Simulation summary

amorphous SiO2 with 4.1 OH per nm², reaction O-H* + Mo(MeCp)(CO)2(NO) → O-Mo(CO)2(NO)* + MeCpH (Mo(MeCp)(CO)2(NO) = dicarbonyl(methylcyclopentadienyl)(nitrosyl)molybdenum) at a full inhibitor layer of bis(dimethylamino)dimethylsilane (bound by SiMe2(NMe2)2 + H* → SiC4H12N* + C2H7N; 2.1 per nm²), 1.45 nm² cell | rev-vdW-DF2//r2SCAN+rVV10 (remark: not checked against measurements; from a constrained structure, not a true saddle; one patch of a glass that a learned potential made; the slab has a lower form) | transition-state energy (relative to the separated reactants): 1.30 eV | activation barrier (from the adsorbed state): 2.01 eV | shift of the transition-state energy by the inhibitor (inhibited less uninhibited surface, each at its best site): 0.52 eV
clean TiN(100), reaction Ru(EtCp)2 → C14H17Ru* + H* (by C-H scission, on the surface's metal atoms; Ru(EtCp)2 = bis(ethylcyclopentadienyl)ruthenium) at a full inhibitor layer of benzaldehyde (bound by benzaldehyde → benzaldehyde*; 2.2 per nm²), simulation cell cross-section 1.78 nm² | optB88-vdW//r2SCAN+rVV10 (remark: not checked against measurements; from a constrained structure, not a true saddle) | transition-state energy (relative to the separated reactants): 0.79 eV | activation barrier (from the adsorbed state): 1.85 eV | shift of the transition-state energy by the inhibitor (inhibited less uninhibited surface, each at its best site): 0.58 eV